Calculations on Ge replacing Hf in ordered Hf0.5Zr0.5O2 in Pc, #7 (polar orthorhombic phase, Hf and Zr in alternate (001) planes, charge -1, spin 1/2, about C1 symmetry, nucleus: Ge with 3 O at 1.85 to 1.93 Å, part of the defect and with the most spin) with hybrid DFT (HSE06) (remark: this charge is never the stable one; the isotropic part lacks core polarization) yield a ⁷³Ge A-tensor principal component with the smallest absolute value of -1114 MHz, an intermediate-magnitude principal value of the ⁷³Ge hyperfine tensor of -1114 MHz and a largest-magnitude principal value of the ⁷³Ge hyperfine tensor of -1154 MHz.
With scalar-relativistic Hartree-Fock, we obtain for the Ne + Ti system (two neutral atoms in free space) (lowest electronic state found, spin-unrestricted) (remark: unlike r2SCAN's) a net number of unpaired spins at a separation of 2 Å of 2, a net number of unpaired spins at a separation of 2.2 Å of 2, a net number of unpaired spins at a separation of 2.4 Å of 2, a net number of unpaired spins at a separation of 2.6 Å of 2 and a net number of unpaired spins at a separation of 2.8 Å of 2.
Calculations on atomic O adsorbed on bare W(110) (coverage 0.88 per nm²) with r2SCAN+rVV10 yield a shortest O-W bond length between adsorbate and surface of 2.05 Å.
Calculations on a missing O atom complexed with Sn replacing Si in alpha-quartz silica in P3_221, #154 (charge -1, spin 1/2, about C1 symmetry, nucleus: O with 2 Si at 1.61 to 1.64 Å, 3.66 Å from the atom with the most spin) with DD-PBE0 on HSE06 geometries yield an isotropic hyperfine parameter a for ¹⁷O of -25.1 MHz, an anisotropic ¹⁷O hyperfine coupling constant b (A∥ = a + 2b) of -3.15 MHz, a nuclear quadrupole coupling constant of ¹⁷O of -5.29 MHz and a site spin magnetisation (Voronoi-cell integration) of 0.018 electrons.
With r2SCAN+rVV10, we obtain for the reaction BuSH → SBu* + H* (by S-H scission, opening one of the surface's Si-Si bonds; BuSH = butanethiol) on dimerized Si(100)-(2×1) slab bearing one NH2 per dimer along one side of the row and one H per dimer along the other (1.18 nm² cell) a dTS(H–Si) of the bond formed in the reaction of 2.18 Å, a dTS(S–Si) of the bond formed in the reaction of 2.42 Å, a dTS(S–H) of the bond cleaved in the reaction of 1.40 Å, an interatomic Si–Si distance at the TS for a bond that breaks of 3.21 Å and a lower limit of the transition-state imaginary frequency of 452 cm-1.
With DFT (PBEsol), we obtain for monoclinic (P21/c) HfO2 with Y on 3.12% of the cation sites, Gd on 3.12% of the cation sites and compensating vacancies on 1.56% of the O sites (stress-free, one quasi-random Hf30YGdO63 cell) (remark: not checked against measurements) a mean high-frequency relative permittivity of 4.89.
With rev-vdW-DF2, we obtain for the reaction CH3CO* → CH3C* + O* on Mo(321) a r(C···O) of the scissile bond in the transition structure of 1.81 Å, a magnitude of the imaginary frequency at the transition state in the rigid-slab approximation of 454 cm-1, a net QTAIM charge on the adsorbate in the transition state of -1.36 e and an E_ZPE(TS) − E_ZPE(IS) of -0.05 eV.
With harmonic transition-state theory on r2SCAN+rVV10//rev-vdW-DF2, we obtain for the reaction C2H4* → 2 CH2* on Si-terminated Mo5Si3(110) (remark: the same calculation in rev-vdW-DF2 missed its lab check on barriers) a log₁₀ of the forward rate constant kf (s⁻¹) at 200 °C of -3.1, a log₁₀ of the forward rate constant kf (s⁻¹) at 300 °C of -0.3, a log₁₀ of the forward rate constant kf (s⁻¹) at 400 °C of 1.6, a log10 of the backward rate constant in site⁻¹ s⁻¹ at 300 °C and unit coverages of 1.2 and a common logarithm of the reaction probability per molecule striking the surface from the gas at 300 °C of -3.4.
Calculations on an O atom (bonded to 2 Ga and 1 Zn; 3.87 Å from the defect) at interstitial H (charge -1; as a hydroxyl; nearest metals Ga at 2.3 Å, Zn at 2.8 Å, Ga at 3.0 Å, Ga at 3.1 Å and Ga at 3.1 Å) in gallium zinc oxide (amorphous, 5 Ga per 1 Zn) with DFT (r2SCAN) (remark: such values missed their lab check; a learned potential made the glass; metals trap two of the electrons, and in HSE06 such forms are almost never as stable as charge +1) yield a NQCC C_Q for ¹⁷O of 5.81 MHz and a ηQ of 0.73.
With r2SCAN+rVV10, we obtain for Al adatom on free-standing 1H-phase MoS2 monolayer under 2% biaxial tension with a top-face and a bottom-face S vacancy placed as close as possible (remark: not checked against measurements) a through-plane migration barrier across the sheet from the deepest site of 1.84 eV.
With RPBE on rescaled rev-vdW-DF2 geometries, we obtain for S adsorbed on Ru(0001) (1.7 S atoms/nm², most stable site) (remark: the same calculation in rev-vdW-DF2 missed its lab check on pure metals) an adsorption energy of S relative to H2S(g) − H2(g) (negative = exothermic) of -2.13 eV.
Calculations on the reaction GaCH3(g) + H* → GaH(CH3)* (insertion in a surface bond) at a surface P atom on H-covered GaP(001)-2×2 (one H on each dimer, 1.18 nm² cell) with RPBE//r2SCAN+rVV10 (remark: not checked against measurements) yield an adsorption energy before reaction (negative if bound) of -0.09 eV and a reaction energy ΔE, separated reactants → product of -0.88 eV.
Calculations on a (110) superlattice of rutile TiO2 and ZrO2 (2 and 1 cation planes in turn, stress-free, space group P-1, the ideal rutile cell's axes a ≤ b, single domain at 0 K and fixed strain) with DFT (PBEsol) (remark: the same calculation in r2SCAN+rVV10 missed its lab check; the rutile cell can't hold a distortion that may lower it; undoped rutile TiO2 comes out much too soft) yield an out-of-plane εr between E = ±1 MV/cm of 80.5, a dielectric polarisation induced along the layer normal by a 1 MV cm⁻¹ field of 7.04 μC/cm² and a volumetric energy density on charging to 1 MV cm⁻¹ perpendicular to the layer planes of 3.48 J/cm³.
With PBEsol + Landauer transport, we obtain for the Σ7 (21-30) twin boundary in WC-type WC (remark: the same calculation in r2SCAN missed its lab check on pure metals' clean boundaries) a specific resistance of 12.5 fΩ m², an average probability of electron reflection of 78.9 % and an areal Landauer conductance of 0.06325 ×10¹⁵ S/m².
With scalar-relativistic PBE0, we obtain for the B + Rb system (two neutral atoms in free space) (lowest electronic state found, relative to the separate atoms) (remark: not checked against measurements) an E_int at R = 0.9 Å of 69.73 eV, an E_int at R = 1 Å of 45.14 eV, an E_int at R = 1.1 Å of 29.34 eV, an E_int at R = 1.2 Å of 19.29 eV, an E_int at R = 1.3 Å of 12.91 eV and an E_int at R = 1.4 Å of 8.798 eV.
With ωB97M-V/SMD//B3LYP-D4, we obtain for the aqueous cleavage of the Si-H bond of Si(OSiH3)2(SiH3)-H (a cluster model of silicon's native oxide) by HF (3 further explicit waters, etchant at 1 mol/L, associative path) (remark: this method missed its lab check) a contribution of the gas-phase electronic energy to Δ‡G at T = 25 °C of 15.2 kJ/mol, a continuum solvation component of the Gibbs free energy barrier at 25 °C of 3.4 kJ/mol, a zero-point vibrational energy (ZPVE) contribution to the Gibbs energy of activation at 25 °C of 2.8 kJ/mol, a thermal enthalpy correction to ΔG‡ (excluding ZPE) at 25 °C of -2.5 kJ/mol and a ΔG‡ − ΔH‡ at 25 °C (entropic term, −TΔS‡) of 58.5 kJ/mol.
Calculations on perovskite SrTiO3 with 4 Zr for Ti in 8 formula units (one quasi-random cell, stress-free, space group Cc, pseudocubic axes a ≤ b ≤ c, single domain at 0 K and fixed strain) with DFT (LDA) (remark: the same calculation in r2SCAN+rVV10 missed its lab check; the cell is polar, so this may be a frozen ferroelectric's response; omits the quantum motion that keeps real SrTiO3 non-polar) yield a lowest principal static dielectric constant of 45.8, a second-largest principal static dielectric constant of 59.8 and a static dielectric constant εs (largest principal component) of 88.7.
Calculations on Si substituting for Al at the (101)[010] symmetric tilt grain boundary in θ-CuAl2 (one solute atom per 0.92 nm²) with DFT (r2SCAN) (remark: not checked against measurements; a lower structure of the clean boundary exists) yield a segregation energy at the most stable site, relative to a substitutional site in bulk CuAl2 (negative = favorable segregation) of -0.06 eV.
Calculations on polar orthorhombic (Pca21) HfO2 with Zr on 75% of the cation sites, with the dopants filling adjacent cation planes in turn, normal to the polar phase's b axis (stress-free, Zr24Hf8O64 cell, uniform polarization reversal with oxygen crossing the cation planes, through Pbcm) with HSE06 on r2SCAN+rVV10 geometries (remark: not checked against measurements) yield a ΔEsw (switching barrier) of 172.8 meV per formula unit.
With harmonic transition-state theory on optB88-vdW//rev-vdW-DF2, we obtain for O atom transfer from adsorbed MoOBr to the Si-terminated Mo3Si(110) surface, leaving MoBr* (remark: the same calculation in rev-vdW-DF2 missed its lab check on barriers) a log₁₀ of the forward rate constant kf (s⁻¹) at 200 °C of 4.1, a log₁₀ of the forward rate constant kf (s⁻¹) at 300 °C of 5.7, a log₁₀ of the forward rate constant kf (s⁻¹) at 400 °C of 6.8 and a log10 of the backward rate constant in site⁻¹ s⁻¹ at 300 °C and unit coverages of 8.3.
With hybrid DFT (HSE06), we obtain for a missing N atom complexed with Ge replacing Al in 2H-aluminum nitride (in its lowest form at each charge) (remark: not checked against measurements) a (2+/1+) defect level above the top of the valence band of 2.99 eV, a ∂(ε(+2/+1) − E_VBM)/∂P of -6 meV/GPa and a pressure coefficient of EC − ε(+2/+1) of 50 meV/GPa.
Calculations on the gas-phase dissociative ionization e⁻ + ZnMe2(OMe2) → ZnMe(OMe2) + CH3⁺ + 2 e⁻ with ωB97M-V//ωB97X-D3(BJ) (remark: not checked against measurements) yield a 0 K thermochemical limit for the reaction of 12.98 eV.
Calculations on a Ga atom (bonded to 4 O; 3.43 Å from the defect) at an O vacancy (charge +2; the missing O was bonded to 1 In, 1 Ga and 2 Zn; nearest metals Zn at 1.9 Å, Ga at 2.4 Å, Zn at 2.5 Å, In at 2.6 Å and Ga at 3.4 Å) in amorphous InGaZnO4 with DFT (r2SCAN) (remark: not checked against measurements; a learned potential made the glass; includes a lasting rearrangement of the glass; without the cell's charged background, about 0.2 eV higher per unit of positive charge; with the core hole its sign may differ) yield an initial-state ΔBE(Ga 1s) vs. the Ga mean in the defect-free film of 0.18 eV and an initial-state contribution to the Ga 1s binding energy shift, referenced to the same atom with no defect present of 0.01 eV.
With DFT (r2SCAN), we obtain for interstitial O at the metastable form of the coincidence interface of tetragonal MoSi2(110) with O-terminated α-quartz SiO2(0001) (one solute atom per 1.59 nm², matched at 9:7 surface cells, rotated by 19°, SiO2 strained by 4.4% and 4%) (remark: this method missed its lab check; an idealized interface, with no sites tried inside the SiO2; the partner has distorted; the clean interface may be only metastable; the host has moments that may be an artifact; the conductor would break within itself first; the fracture surfaces are metastable; the bare oxygen-rich face may have a lower form) a Δ(2γ_int) per solute atom in the Rice-Wang model, solute on the MoSi2 fracture surface (negative = embrittling) of 0.94 eV and a change in work of separation per unit area, solute on the MoSi2 fracture surface of 0.09 J m-2.
Calculations on Ag in an interstitial position in m-hafnia (net spin 0 μB at charge +1 and 1 μB at charge 0) with DD-r2SCAN (remark: one charge is never the lowest (negative U); the host also self-traps holes; such values missed their lab check) yield a vertical PL energy, valence band hole captured by the defect at q = 0 of 4.39 eV.
Calculations on Si3H8 adsorbed on amorphous Si2N2O slab bearing NH2 (1.7 nm⁻²), OH (3.4 nm⁻²) and NH (3.4 nm⁻²) (1.18 nm² cell) with HSE06-D3(BJ)//r2SCAN+rVV10 (remark: not checked against measurements; one patch of a glass that a learned potential made; the slab has a lower form) yield an E_ads of the molecule (negative = bound) of -0.73 eV.
With scalar-relativistic r2SCAN, we obtain for an isolated pair of neutral Sr and Ir atoms (lowest electronic state found, positive if the Ir end is positive) a dipole moment μ at an interatomic distance of 0.8 Å of -3.18 D, a dipole moment μ at an interatomic distance of 0.9 Å of -2.59 D, a dipole moment μ at an interatomic distance of 1 Å of -2.84 D, a dipole moment μ at an interatomic distance of 1.1 Å of -3.23 D, a dipole moment μ at an interatomic distance of 1.2 Å of -3.65 D and a dipole moment μ at an interatomic distance of 1.3 Å of -4.10 D.
Calculations on a missing N atom complexed with C replacing Si in beta-silicon nitride (charge -2, spin 1/2, on the N site with 3 Si at a mean 1.74 Å, about C1 symmetry, nucleus: Si with 4 N at 1.72 to 1.73 Å, 2.59 Å from the atom with the most spin) with r2SCAN on HSE06 geometries (remark: the isotropic part lacks core polarization) yield a ²⁹Si isotropic hf coupling (Axx + Ayy + Azz)/3 of -62.0 MHz and a ²⁹Si dipolar hyperfine coupling T (A∥ = a_iso + 2T) of -3.69 MHz.
With ωB97M-V/C-PCM//B3LYP-D4, we obtain for the Si–N bond-breaking reaction of SiF3-NHSiH3 (a cluster representing silicon nitride) with HF and H3PO4 in water (3 further explicit waters, etchant at 1 mol/L, its parts already together, associative path) (remark: this method missed its lab check) a G(reactant complex) − G(separated reactants) at 25 °C of 32.4 kJ/mol, a first transition-state free energy with respect to infinitely separated reactants (silicon–fluorine bond formation and hydrogen transfer, 25 °C) of 48.4 kJ/mol, a ΔG(INT1, adduct) at 25 °C relative to separated reactants of 14.1 kJ/mol, a G(TS2) − G(separated reactants) for H transfer at 25 °C of 18.7 kJ/mol, a ΔG of the second intermediate vs. separated reactants (adduct, 25 °C) of -13.0 kJ/mol and a free-energy change at 25 °C on going from the isolated reactants to the third transition state (formation of the Si-O bond) of -6.1 kJ/mol.
With DFT (r2SCAN), we obtain for an In atom (neighbours O at 2.15, 2.17, 2.21, 2.30, 2.42, 2.46 and 2.58 Å; nearest metal In at 3.08 Å; 4.04 Å from the defect) at an O vacancy (charge +1; the missing O was bonded to 4 In; nearest metals In at 1.9 Å, In at 2.1 Å, In at 2.3 Å, In at 2.5 Å and Ga at 3.4 Å) in indium gallium oxide (amorphous, 2 In per 1 Ga) (remark: a learned potential made the glass; it may ionize in a larger cell; this form is never the stable one in HSE06) a Ns↑ − Ns↓ in the atom's PAW sphere of 0.006 electrons, an atomic p spin population (PAW sphere) of 0.000 electrons and a l = 2 spin population in the atom's PAW augmentation sphere of 0.000 electrons.
Calculations on the surface reaction SiCl2I(ads) → SiClI(ads) + Cl(ads) on C49-TiSi2(021) with Si termination (lattice parameters a < c < b) with harmonic transition-state theory on r2SCAN+rVV10//rev-vdW-DF2 (remark: the same calculation in rev-vdW-DF2 missed its lab check on barriers; the surface itself rearranges; a bond is so stretched that an adsorbate may be little more than its pieces; the barrier may be far too high, as the path may not begin at the reactant's lowest pose) yield a log₁₀ of the forward rate constant kf (s⁻¹) at 200 °C of 6.3, a log₁₀ of the forward rate constant kf (s⁻¹) at 300 °C of 7.5 and a log₁₀ of the forward rate constant kf (s⁻¹) at 400 °C of 8.3.
Calculations on a free-standing (11-20) nanofilm (thickness 1.17 nm) of tantalum nitride in P-6m2, #187 (8 atomic layers) with DFT (r2SCAN) (remark: magnetic here, unlike the bulk, perhaps spuriously) yield a relaxed d_1,2 (top layer = 1) of 1.339 Å, a relaxed d_2,3 (top layer = 1) of 1.495 Å and a relaxed d_3,4 (top layer = 1) of 1.466 Å.